Simulation summary

At the r²SCAN level, Na2LaInF8 [Pmmm] shows an electron band mass of 0.77 m0.
According to r²SCAN, RaAc2PdO5 [P4/mbm] has an electron band mass of 4.70 m0.
According to r²SCAN, CdSb-type ZnAs has an electron band mass of 0.20 m0.
At the r²SCAN level, CaCu2O2 [I41/amd] shows an electron band mass of 0.27 m0.
At the r²SCAN+rVV10 level, RbTlS5 [Cm] shows an electron band mass of 1.10 m0.
According to r²SCAN+rVV10, NbP2S6 [P1] has an electron band mass of 1.80 m0.
At the r²SCAN+rVV10 level, Cu6Br5Cl [P3m1] shows an electron band mass of 0.31 m0.
According to r²SCAN, CaP3 [C2/m] has an electron band mass of 0.40 m0.